Computed values

1. TiGaF5 (space group C2/c), scandium-for-titanium substitution (Sc_Ti), 1 in every 4 substituted: PBEsol theoretical max. energy gap near E_F 1.789 eV, theoretical energy of the lowest unoccupied state relative to the highest occupied state 0.839 eV
2. delafossite LaCuO2, hydrogen-for-oxygen substitution (H_O), 1 in every 16 substituted: HSE06 theoretical max. energy gap near E_F 3.316 eV, theoretical energy of the lowest unoccupied state relative to the highest occupied state 0.000 eV
3. Sb6STe8, neutral S-on-Sb antisite (site 3 of 3) in a sheet, 30-atom cell: r²SCAN theoretical max. energy gap near E_F 0.687 eV, theoretical energy of the lowest unoccupied state relative to the highest occupied state 0.000 eV
4. Sr6SeTe5 (space group C2/m), Bi substituting for Te (site 1 of 3), 1 in 15: r2SCAN+D3(BJ) theoretical max. energy gap near E_F 1.106 eV, theoretical energy of the lowest unoccupied state relative to the highest occupied state 0.284 eV
5. Sc4InGa2N7 (space group I4mm): r²SCAN theoretical max. energy gap near E_F 0.689 eV, theoretical energy of the lowest unoccupied state relative to the highest occupied state 0.689 eV
6. AuCr4GaS8 (space group F-43m): HSE06 (remark: not the ground state) theoretical max. energy gap near E_F 0.811 eV, theoretical energy of the lowest unoccupied state relative to the highest occupied state 0.811 eV, highest spin moment of any atom 3.069 Bohr magnetons
7. 2H-tin disulfide, tungsten-for-tin substitution (W_Sn), 1 in every 9 substituted: DD-RSH-CAM theoretical max. energy gap near E_F 1.204 eV, theoretical energy of the lowest unoccupied state relative to the highest occupied state 1.204 eV, M_tot per cell 1.999 Bohr magnetons, highest spin moment of any atom 1.416 Bohr magnetons [measured: undoped SnS2 (hexagonal, P-3m1): band gap = 2.3 eV]
8. Rb2ThSnS4 (space group P2/m), neutral rubidium vacancy (V_Rb) (site 1 of 2), cell size N_atoms = 32: HSE06 theoretical max. energy gap near E_F 1.889 eV, theoretical energy of the lowest unoccupied state relative to the highest occupied state 0.000 eV
9. MgAg2SnTe4 (space group I-42m), zinc-for-magnesium substitution (Zn_Mg), 1 in every 5 substituted: HSE06 theoretical max. energy gap near E_F 0.824 eV, theoretical energy of the lowest unoccupied state relative to the highest occupied state 0.824 eV
10. Mg3Pb4S3Se4 (space group R3m): HSE06 theoretical max. energy gap near E_F 0.799 eV, theoretical energy of the lowest unoccupied state relative to the highest occupied state 0.799 eV
11. SrCu2O2 (space group I41/amd), iron-for-copper substitution (Fe_Cu), 1 in every 12 substituted: PBEsol theoretical max. energy gap near E_F 0.235 eV, theoretical energy of the lowest unoccupied state relative to the highest occupied state 0.235 eV [measured: undoped SrCu2O2 (tetragonal, I41/amd): band gap = 3.3 eV (direct)]
12. Mg2ScBiO6 (space group R3), tin-for-scandium substitution (Sn_Sc), 1 in every 7 substituted: HSE06 theoretical max. energy gap near E_F 3.052 eV, theoretical energy of the lowest unoccupied state relative to the highest occupied state 0.000 eV